Calculated properties

We ran r²SCAN on ZrCo4Ge6 (zirconium cobalt germanide) (I-42m, #121) and found that its plasma frequency is 2.82 eV, its rms electron group velocity at EF is 3.19 ×10⁵ m/s, its bulk resistivity × electron mean free path is 21.1 ×10⁻¹⁶ Ω m², its minimum plasma frequency is 2.29 eV, its Drude plasma energy (maximum over directions) is 3.05 eV and its ρλ product along the best axis is 18.5 ×10⁻¹⁶ Ω m².
We ran r²SCAN on Ti2Pd2Pt5 (C2/m) and found that its plasma frequency is 3.64 eV, its rms electron group velocity at EF is 3.64 ×10⁵ m/s, its bulk resistivity × electron mean free path is 15.2 ×10⁻¹⁶ Ω m², its minimum plasma frequency is 3.12 eV, its Drude plasma energy (maximum over directions) is 3.99 eV and its ρλ product along the best axis is 12.7 ×10⁻¹⁶ Ω m².
We ran r²SCAN on MoRu5Ga4 (P4/mmm) and found that its plasma frequency is 5.55 eV, its rms electron group velocity at EF is 4.43 ×10⁵ m/s, its bulk resistivity × electron mean free path is 8.82 ×10⁻¹⁶ Ω m², its minimum plasma frequency is 3.33 eV, its Drude plasma energy (maximum over directions) is 6.37 eV and its ρλ product along the best axis is 6.71 ×10⁻¹⁶ Ω m².
We ran r²SCAN on ordered Zr0.5Ti0.5As0.5P0.5 (P-6m2, #187) and found that its plasma frequency is 2.54 eV, its rms electron group velocity at EF is 3.58 ×10⁵ m/s, its bulk resistivity × electron mean free path is 29.5 ×10⁻¹⁶ Ω m², its minimum plasma frequency is 1.90 eV, its Drude plasma energy (maximum over directions) is 2.81 eV and its ρλ product along the best axis is 25.2 ×10⁻¹⁶ Ω m².